## the gas-phase dissociative ionization e⁻ + TiH3 → TiH2 + H⁺ + 2 e⁻
PBE0-D3(BJ)//ωB97X-D3(BJ) results
remark: not checked against measurements
0 K thermochemical threshold energy: 16.05 eV

## TeCl⁺ + CF3 + 2e⁻ channel in electron ionization of gas-phase Te(CF3)Cl
ωB97M-V//ωB97X-D3(BJ) results
remark: not checked against measurements
0 K thermochemical threshold energy: 10.98 eV